Computed values

otherwise Cl-covered Si(001)-2×1, reaction Si2H6(g) → Si2H5* + H* (dissociative adsorption) at the two atoms of one dimer (bare Si and bare Si), 2.36 nm² cell / transition-state theory on HSE06-D3(BJ)//r²SCAN+rVV10 with a CCSD(T) cluster correction (remark: r2SCAN+rVV10 missed its lab check on barriers) / common logarithm of the rate constant in s⁻¹ for the adsorbed reactant to cross the barrier at 800 °C: 10.9 / common logarithm of the rate constant in s⁻¹ for the adsorbed reactant to cross the barrier at 1000 °C: 11.1